Computed values

Task: estimate the PW91 result for the (1 1 0) surface of ordered CuHg$_{0.5}$Zn$_{0.5}$ [#47] (film 4.3 angstroms in thickness).
Answer: work function 4.39 eV

Task: estimate the LDA result for RuAl2N3 [Pmmn].
Answer: density of states within about 0.4 eV of the Fermi level 0.319 states/eV per atom

Task: estimate the EAM (force field) result for Ta$_{3}$Co$_{2}$WMo$_{3}$ [#146].
Answer: shear modulus (Hill average) 76.60 GPa, Young's modulus (Hill average) 202.5 GPa, highest zone-centre vibration of the computed cell 225.9 cm⁻¹ and energy of mixing from TaWMo and TaCoMo in the P3m1 structure -13.20 meV/atom

Task: estimate the SCAN result for AuGaAl [I-4m2] (under +4.5% of biaxial strain in the (001) plane).
Answer: density of states within about 0.4 eV of the Fermi level 0.288 states/eV per atom

Task: estimate the GGA-PBEsol result for HfSnO$_{4}$ [#12] (remark: doubtful: it includes the strain energy of another functional's geometry).
Answer: formation energy -2.59 eV per atom

Q: What does HSE give for HgZnSnSe$_{3}$S [#1]?
A: The calculated band gap is 1.71 eV.

Q: What does WC give for the (1 1 0) surface of Ti$_{4}$CN$_{3}$ [#123] (film 8.5 angstroms in thickness)?
A: The calculated band gap is 0.00 eV.

Q: What does r²SCAN give for the point defect V$_{O}^{×}$ (site 5 of 6) in MgZn$_{2}$O$_{3}$ [#156] (36-atom supercell, elemental reference states)?
A: The formation energy is 5.78 eV.

Q: What does PET-MAD-S 1.6 (machine-learned potential) give for TaWMo [Fmm2]?
A: The volume is 16.5 Å³ per atom.

Q: What does GGA-PBEsol give for the (1 0 0) surface of CuBiOTe [#129] (film 6.0 angstroms in thickness)?
A: The mean distance to the nearest neighbour is 2.358 Å, the distance between the film's outermost nuclei is 4.460 Å and the shortest distance between two atoms is 2.155 Å.

Q: What does PBE+D3(BJ) give for ordered InSe$_{0.5}$S$_{0.5}$ [#186]?
A: The formation energy is -0.52 eV per atom.

Task: estimate the LDA result for marcasite-type iron diselenide [#58].
Answer: calculated widest gap near the Fermi level 0.285 eV and calculated gap between filled and empty levels 0.285 eV
Experimentally, FeSe2 (Pnnm) has a band gap of 0.9 eV.

Q: What does HSEsol give for the (11$\bar{2}$0) surface of Ga$_{3}$SbAs$_{2}$ [#156] (film 8.4 angstroms in thickness)?
A: The calculated band gap is 1.39 eV.

Q: What does LAK give for the point defect In$_{Ga}^{×}$ (site 3 of 4) in ordered In$_{0.2}$Ga$_{0.8}$N [#160] (30-atom supercell, elemental reference states) (remark: doubtful: it includes the strain energy of another functional's geometry)?
A: The formation energy is 1.20 eV.

Q: What does WC give for the (110) surface of YScN2 [P4/mmm] (9.5 Å film)?
A: The ionization potential is 2.95 eV.

Task: estimate the GGA-PBE result for CuAu-ordered InGaP2 [P-4m2].
Answer: lattice constant a 4.037 Å and lattice constant c 5.760 Å

Task: estimate the r²SCAN result for an atomically thin sheet of ordered WS$_{1.5}$Se$_{0.5}$ [#8] (2 ML) (remark: doubtful).
Answer: electron affinity 3.58 eV

Task: estimate the r²SCAN result for the point defect P$_{In}^{×}$ (site 2 of 3) in In$_{3}$Ga$_{2}$AlP$_{6}$ [#156] (simulation box of 36 atoms).
Answer: mean outward shift of the defect site's first shell of neighbours -0.100 Å and largest shift of a host atom 0.203 Å

Task: estimate the r²SCAN result for the (0 1 0) surface of ScIn$_{2}$AlN$_{4}$ [#8] (film 5.1 angstroms in thickness).
Answer: mean distance to the nearest neighbour 1.955 Å, distance between the film's outermost nuclei 3.611 Å and shortest distance between two atoms 1.800 Å

Q: What does PBE+D4 give for a (11-20) film of AuCd (about 8 Å thick, with In for the outermost Cd) (remark: doubtful)?
A: The density of states within about 0.2 eV of the Fermi level is 0.306 states/eV per atom.

Task: estimate the MACE-MPA-0 (machine-learned potential) result for the (0 1 0) surface of TiNbGe$_{2}$ [#65] (film 7.0 angstroms in thickness).
Answer: surface energy 1.02 J/m²

Q: What does r²SCAN+D3(BJ) give for a neutral Cl interstitial in ZrCl3 [P63/mcm] (24-atom cell) (remark: doubtful)?
A: The density of states within about 0.4 eV of the Fermi level is 0.094 states/eV per atom.

Task: estimate the LDA result for an atomically thin sheet of 4H-cadmium iodide (layer number N = 1).
Answer: electron affinity 4.04 eV

Q: What does MACE-MPA-0 (machine-learned potential) give for a neutral Ge vacancy in SiGe [C2/c] (32-atom cell, Ge-rich)?
A: The formation energy is 1.50 eV.

Q: What does GGA-PBE give for the (1 0 0) surface of ScTaRu$_{2}$Si$_{2}$ [#31] (film 4.0 angstroms in thickness)?
A: The surface energy is 2.10 J/m².

Task: estimate the GGA-PBEsol result for the (001) surface of Li4NF [I41/a] (4.9 Å film).
Answer: ionization potential 2.54 eV

Task: estimate the LDA result for Sr$_{2}$NbTiO$_{6}$ [#123].
Answer: lattice constant a 3.931 Å, lattice constant c 7.854 Å, density 5.637 g/cm³, mean distance to the nearest neighbour 2.105 Å and mean distance from Nb to its 6 nearest neighbours 1.970 Å

Task: estimate the GGA-PBE result for Pd4TeSe3S4 [P1] (remark: doubtful: it includes the strain energy of another functional's geometry).
Answer: formation energy -0.22 eV per atom

Task: estimate the GGA-PBEsol result for the point defect C$_{B}$ in W$_{2}$B (ditungsten boride) [#140] (x_C = 12.5%).
Answer: lattice constant a 5.513 Å, lattice constant c 4.779 Å, mean distance from the doped site to its 10 nearest neighbours 2.385 Å and change in volume per atom -0.427 %

Q: What does r²SCAN+D3(BJ) give for an atomically thin sheet of GeSSe [#156] (2 ML)?
A: The ionization potential is 6.03 eV.

Task: estimate the optB88-vdW result for the (1 0 0) surface of GeSc$_{2}$Se$_{2}$Te$_{2}$ [#44] (film 5.6 angstroms in thickness).
Answer: electron affinity 4.06 eV

Q: What does r²SCAN give for Au$_{2}$GaSn$_{2}$Bi [#115] (remark: doubtful)?
A: The density of states within about 0.4 eV of the Fermi level is 0.467 states/eV per atom.